First-principles data

low-cristobalite SiO2(101) carrying 4.9 single (Q³) SiOH groups per 100 Å², reaction O-Si(SiCl3)Cl2* + H2O2 → O-Si(SiCl3)Cl(OOH)* + HCl (co-reactant's ligand exchange; following O-H* + Si2Cl6 → O-Si(SiCl3)Cl2* + HCl; the grafted Si is bonded to one O of the surface; SiCl3 = trichlorosilyl), lateral cell size 1.63 nm² by transition-state theory on HSE06-D3(BJ)//r²SCAN+rVV10 (remark: r2SCAN+rVV10 missed its lab check on barriers) => common logarithm of the reaction rate in s⁻¹ per open site under 1 Torr of reactant gas at 100 °C -4.1, common logarithm of the reaction rate in s⁻¹ per open site under 1 Torr of reactant gas at 200 °C -3.1, common logarithm of the reaction rate in s⁻¹ per open site under 1 Torr of reactant gas at 300 °C -2.5, common logarithm of the reaction rate in s⁻¹ per open site under 1 Torr of reactant gas at 400 °C -2.0, log_10 k(100 °C) for barrier crossing by the adsorbed reactant (k in s⁻¹) 0.2, log_10 k(200 °C) for barrier crossing by the adsorbed reactant (k in s⁻¹) 2.6